First-principles data

When an In atom (bonded to 5 O; to 6 O without the defect; 2.32 Å from the defect) at an O vacancy holding one H (charge +1; as H on metal; the missing O was bonded to 3 In; nearest metals In at 1.9 Å, In at 2.2 Å, In at 2.3 Å, Ga at 2.9 Å and Ga at 3.5 Å) in amorphous InGaZnO₄ cooled from the melt at 3 K/ps is calculated with HSE06 on r2SCAN geometries (remark: such values missed their lab check, which had only other elements; a learned potential made the glass), the ¹¹⁵In C_Q is 205 MHz.